First-principles data

compound, space group, theory, remark, heat of formation [eV per atom], experiment
WMoS2Te2, P3m1, rVV10, -, -0.4, -
Cs4 F12 Ir1 Pt1, P-3m1, PW91, doubtful: it includes the strain energy of another functional's geometry, -2.4, -
In1 Mg2 O6 V1, Cc, DFT (PBE), -, -2.2, -
ordered InSb0.75P0.25, P-43m, DFT (PBEsol), -, -0.1, -
wurtzite LiBr, -, DFT (PBEsol), -, -1.7, "LiBr (Fm-3m): formation enthalpy = -83.7 kcal/mol, or -1.81 eV/atom (single crystal, 298 K)"
Ag1 Cu2 Sb1, F-43m, DFT (r2SCAN), -, 0.3, -
GeBi2Se2Te2, I-4m2, AM05, doubtful: it includes the strain energy of another functional's geometry, -0.1, -
Cl1 P1 W1, P-6m2, DFT-LDA, doubtful: it includes the strain energy of another functional's geometry, -0.2, -